Calculated properties

Q: What does WC give for lithium thiogallate (LiGaS2) in I-42d?
A: The conduction-band effective mass is 0.33 m0.

Task: estimate the GGA-PBEsol result for neutral Va(Fe) in Ti4FeZn in P4/mmm (vs. pure elements, 24 atoms/cell).
Answer: energy of formation 1.71 eV

Q: What does r²SCAN give for a neutral P vacancy (3-fold site) in Ca2Ni3P4 in P-4m2 (36-atom cell, from the pure elements)?
A: The energy of formation is 1.97 eV.

Task: estimate the r²SCAN result for the (101) face of VRh in P4/mmm (4.3 Å slab).
Answer: calculated bandgap energy 0.00 eV

Task: estimate the PET-OMat-S (machine-learned potential) result for Ir2PtGe4 in C2/m (remark: without LO-TO splitting).
Answer: ω_max(Γ) 264 cm⁻¹

Q: What does HSE give for the (010) surface of CuAlSSe in Cc (11.5 Å film)?
A: The mean nearest-neighbour (NN) spacing is 2.277 Å, the height difference between the highest and lowest nuclei in the film is 10.35 Å and the minimum interatomic distance is 2.145 Å.

Task: estimate the OFR2 result for neutral La(i) in La2Pd4Zn3In in P-4m2 (vs. pure elements, 30 atoms/cell) (remark: doubtful: it includes the strain energy of another functional's geometry).
Answer: energy of formation 2.60 eV

Task: estimate the r²SCAN result for Hf substituting for Zr (next to 2 In and 10 Zr) in Zr5In in P-62m (1 in 30).
Answer: near-Fermi-level density of states (DOS, window half-width ≈ 0.4 eV) 0.903 states/eV per atom